Computed values

Compound  Space group  Method  Density of states within about 0.2 eV of the Fermi energy [states/eV per atom]
Y3AgZn2  P4/mmm  r2SCAN+D3(BJ)  0.774